DFT results

Calculations on B82 Ni2In with WC yield a formation energy of -0.04 eV/atom.